Simulation summary

According to r²SCAN, Mn3Fe2Si3 in P63/mcm has a lead of the best altermagnetic order over the best other of -270.6 meV per magnetic atom. At the r²SCAN level, Co<sub>2</sub>FeO<sub>4</sub> in Imma, no. 74 shows a lead of the best altermagnetic order over the best other of -52.4 meV per magnetic atom. According to r²SCAN+U+rVV10, CoPO<sub>4</sub> in Cc, no. 9 has a lead of the best altermagnetic order over the best other of -4.7 meV per magnetic atom.